crystal & symmetry & theory & mean atomic volume [Å3/atom] \\
\hline
W4MoC5 & Amm2 & LDA & 10.2 \\